{"formula": "monoclinic Ag4CdGe2S7", "sg": "Cc", "case": "bromine-for-sulfur substitution (Br(S)) (site 6 of 7), on 1 of 14 sublattice sites", "xc": "SOGGA11", "total spin moment per cell [μ_B]": 0.993, "largest local magnetic moment (spin contribution) [μ_B]": 0.211}
{"formula": "rhombohedral Ba6Os2N6O", "sg": "R-3", "case": "neutral hydrogen interstitial (H(i)), 30-atom supercell", "xc": "HSE06", "total spin moment per cell [μ_B]": 5.002, "largest local magnetic moment (spin contribution) [μ_B]": 0.491}
{"formula": "monoclinic Cu2ZnSnO4", "sg": "C2/m", "case": "neutral zinc vacancy (V(Zn)), 32-atom supercell", "xc": "PBEsol", "total spin moment per cell [μ_B]": 2, "largest local magnetic moment (spin contribution) [μ_B]": 0.194}
{"formula": "tetragonal LiAgAl2Se4", "sg": "I-4", "case": "neutral aluminum vacancy (V(Al)) (site 2 of 2), 32-atom supercell", "xc": "PBEsol+SOC", "remark": "doubtful: the moment doesn't fit the electron count, so bands are partly filled on this k-mesh", "total spin moment per cell [μ_B]": 0.884, "largest local magnetic moment (spin contribution) [μ_B]": 0.073, "largest orbital moment magnitude on any atom [μ_B]": 0.006}
{"formula": "monoclinic H4FeO2Br2", "sg": "C2/m", "case": "neutral oxygen vacancy (V(O)), 36-atom supercell", "xc": "r2SCAN", "total spin moment per cell [μ_B]": 16, "largest local magnetic moment (spin contribution) [μ_B]": 3.517}
{"formula": "trigonal SrSnTeO6", "sg": "P312", "case": "indium-for-tin substitution (In(Sn)), on 1 of 6 sublattice sites", "xc": "r2SCAN", "total spin moment per cell [μ_B]": 1, "largest local magnetic moment (spin contribution) [μ_B]": 0.109}
{"formula": "tetragonal ordered Sn0.1Si0.9", "sg": "I-4", "case": "neutral native silicon interstitial (Si(i)), 30-atom supercell", "xc": "rVV10", "remark": "doubtful", "total spin moment per cell [μ_B]": 0.002}
{"formula": "Ba2LaRuO6", "sg": "P-1", "case": "Mn substituting for Ru, 1 in 4", "xc": "r2SCAN+rVV10", "remark": "not the ground state", "total spin moment per cell [μ_B]": 11, "largest local magnetic moment (spin contribution) [μ_B]": 2.697}
{"formula": "monoclinic CsGaSe2", "sg": "C2/c", "case": "chlorine-for-selenium substitution (Cl(Se)), on 1 of 16 sublattice sites", "xc": "r2SCAN", "total spin moment per cell [μ_B]": 1, "largest local magnetic moment (spin contribution) [μ_B]": 0.254}
{"formula": "trigonal AgAlS2", "sg": "P3m1", "case": "titanium-for-silver substitution (Ti(Ag)), on 1 of 9 sublattice sites", "xc": "r2SCAN", "total spin moment per cell [μ_B]": 3, "largest local magnetic moment (spin contribution) [μ_B]": 1.770}
{"formula": "Hf4ZrS10", "sg": "P-3m1", "case": "neutral S vacancy (site 2 of 5), 60-atom cell", "xc": "LDA", "remark": "doubtful: the moment doesn't fit the electron count, so bands are partly filled on this k-mesh", "total spin moment per cell [μ_B]": 0.942, "largest local magnetic moment (spin contribution) [μ_B]": 0.116}
{"formula": "tetragonal Cu2CoGeS4", "sg": "I-42m", "case": "zinc-for-copper substitution (Zn(Cu)), on 1 of 8 sublattice sites", "xc": "r2SCAN+rVV10", "remark": "not the ground state", "total spin moment per cell [μ_B]": 11, "largest local magnetic moment (spin contribution) [μ_B]": 2.194}
{"formula": "tetragonal BaMoO4", "sg": "I41/amd", "case": "vanadium-for-molybdenum substitution, on 1 of 8 sublattice sites", "xc": "r2SCAN", "total spin moment per cell [μ_B]": 1, "largest local magnetic moment (spin contribution) [μ_B]": 0.252}
{"formula": "ilmenite-type ZnSiO3", "case": "copper-for-silicon substitution (Cu(Si)), on 1 of 8 sublattice sites", "xc": "HSE06", "total spin moment per cell [μ_B]": 1, "largest local magnetic moment (spin contribution) [μ_B]": 0.796}
{"formula": "ilmenite-type ZnTiO3", "sg": "R-3", "case": "silver-for-titanium substitution (Ag(Ti)), on 1 of 8 sublattice sites", "xc": "vdW-DF-cx", "total spin moment per cell [μ_B]": 1, "largest local magnetic moment (spin contribution) [μ_B]": 0.314}
{"formula": "trigonal ordered Cd0.5Zn0.5S0.375Se0.625", "sg": "P3m1", "case": "antimony-for-selenium substitution (Sb(Se)) (site 2 of 5), on 1 of 15 sublattice sites", "xc": "PBEsol", "remark": "doubtful: the moment doesn't fit the electron count, so bands are partly filled on this k-mesh", "total spin moment per cell [μ_B]": 0.720, "largest local magnetic moment (spin contribution) [μ_B]": 0.195}